| Formula | Symmetry | Case | Method | Result |
|---|---|---|---|---|
| Mo5Ir4Rh | P4/mmm | - | PBEsol+SOC | density of states within about 0.4 eV of the Fermi level 0.648 states/eV per atom |
| Sc3CoAl5 | Amm2 | neutral V_Al (6-fold site), 36-atom cell, from the pure elements | PET-OMat-S (machine-learned potential) | formation energy 1.82 eV |